Compound, Symmetry, Case, Theory, Remark, Result
polar o-ZrO2 with 3.12% of the cations replaced by Mg and 1.56% of the O sites left vacant as compensation, -, "(001) film, biaxial strain ε = +2%, one quasi-random cation arrangement in a Zr31MgO63 cell", r2SCAN, not checked against measurements, lattice constant a 5.383 Å; lattice constant b 5.171 Å; cell length c 5.054 Å
Lu3Cu3Ga8, Immm, axes a < b < c, r2SCAN, -, a 4.148 Å; lattice parameter b 9.331 Å; cell length c 12.054 Å